Calculated properties

[DFT-PBEsol] As at the Σ19 (116) symmetric tilt grain boundary about [1-10] in bcc Mo, one solute per 0.61 nm² of boundary area (remark: only its sign in r2SCAN was checked against measurements): Δ(2γ_int) per solute atom in the Rice-Wang model, solute at its most stable site on either fracture surface (negative = embrittling) = -1.36 eV